Computed values

V_C near the interface of SiO₂ on the polar faces of 4H-SiC, 4H-SiC(0001̄) C face against SiO₂, interface 2, 5.8 Å into the 4H-SiC, 4 Si nearest neighbours | HISS (remark: one site in one model; shallow levels aren't counted) | trap charge state in equilibrium with E_F at E_v of 4H-SiC 2 e | equilibrium charge state at E_F = E_C in 4H-SiC -2 e